* fourth transition state in the aqueous cleavage of the Si-As bond of SiH2(OH)-AsH2 (a cluster model of arsenic-doped silicon) by HF with H3O⁺, 3 further explicit waters, etchant at 1 mol/L, its parts already together, associative path; at this point: Si-As breaks: B3LYP-D4/C-PCM Si-As distance (bond to the leaving group) 2.604 Å, magnitude of the imaginary frequency 124 cm-1
* second transition state in the aqueous oxidation of the Si-As bond of SiF3-AsH2 (a cluster model of arsenic-doped silicon) by H2O2, 3 further explicit waters, etchant at 1 mol/L, multistep oxidation; at this point: As-O forms, Si-As breaks, O-O breaks and H transfer: B3LYP-D4/C-PCM Si-As distance (bond to the leaving group) 2.495 Å, magnitude of the imaginary frequency 364 cm-1